Calculated properties

According to r2SCAN on r2SCAN+rVV10 geometries, a free-standing (112) film of 12 cation layers cut from tetragonal (P42/nmc) HfO2 (indexed on a 3.6 × 3.6 × 5.2 Å cell, bare, held to its symmetry) (remark: not checked against measurements) has a parent-crystal ΔE vs. bulk monoclinic (P21/c) of 147.5 meV per cation.